Calculated properties

When a Zn atom (neighbours O at 1.95, 1.99, 2.01 and 2.19 Å; nearest metal Zn at 2.77 Å; 2.56 Å from the defect) at an O vacancy (charge +2; the missing O was bonded to 2 In, 1 Ga and 1 Zn; nearest metals Ga at 2.0 Å, In at 2.1 Å, In at 2.5 Å, Zn at 2.6 Å and Zn at 3.2 Å) in In-Ga-Zn oxide (amorphous, 4:2:3 metal atomic ratio) is calculated with LAK on r2SCAN geometries (remark: such values missed their lab check; a learned potential made the glass), the quadrupole coupling C_Q of ⁶⁷Zn is 33.3 MHz and the field-gradient asymmetry η is 0.53.